TiIn2CoO6 [R3, rhombohedral] / PET-OMat-S (machine-learned potential) / volume: 11.9 Å3/atom
TiSe [Pnma, orthorhombic] / LAK / calculated band-gap energy: 0.00 eV
C18H8N4O2 [C2/m, monoclinic], 1 GPa / LDA / orientationally averaged effective hole mass (harmonic average): 1.557 mₑ
C4H6AuF6N2P [Pa-3, cubic], -2% axial strain in the [110] direction / HISS+SOC (remark: doubtful: the cells may differ in a second way, such as a distortion that only some of them made, so their differences needn't come from the stated change) / calculated direct gap Eg,dir: 6.048 eV
Ga2Al2Co2Mn [Fmm2, orthorhombic] / PBEsol / volume: 12.9 Å3/atom
Bi2Si3O9 [P6_3/m, hexagonal], 4 GPa / r2SCAN / volume: 13.0 Å3/atom
Ta2CdO6 [C2/m, monoclinic] / vdW-DF-C09 / calculated direct gap Eg,dir: 3.727 eV
MoHf4 [R-3m, rhombohedral], at the lattice parameters of Ta4Mo / r2SCAN / elastic stiffness constant C33: 360.0 GPa / elastic stiffness constant C44: 63.74 GPa / isotropic Poisson ratio (VRH): 0.349 / longitudinal acoustic velocity (polycrystalline average): 4.469 km s⁻¹ / polycrystalline shear wave velocity: 2.151 km s⁻¹ / θD from elastic constants: 277.5 K
CdSr2BaTe4 [P2/m, monoclinic] / MACE-MPA-0 (machine-learned potential) / bulk modulus: 33 GPa
Al3Ga3ScSb7 [R3m, rhombohedral] / r2SCAN / calculated density: 4.674 g/cm³ / mean nearest-neighbour distance: 2.680 angstrom / cell length a: 4.377 angstrom / length of lattice vector c: 76.29 angstrom / average distance from the Sc site to its 4 nearest neighbors: 2.832 angstrom
CdMgLi2Sb2 [P-4m2, tetragonal], at the lattice parameters of Li2MgCdBi2 / PBEsol / me*: 0.07 mₑ
Pt5Cu [P-62m], +3.6% shear strain between [0001] and [1-100] / HSE06 / calculated band-gap energy: 0.00 eV
Pt2HfNbS8 [C2/m, monoclinic] / HSE12 / calculated band-gap energy: 0.00 eV
Au4Ga3Pb3 [P3m1] / WC / electronic density of states near the Fermi level (within about 0.2 eV): 0.347 states/eV per atom
PdMoTiTa [P4mm, tetragonal] / PBEsol / heat of formation: -0.33 eV per atom
Zr2HfScN4 [P2/m, monoclinic] / r2SCAN / heat of formation: -2.03 eV per atom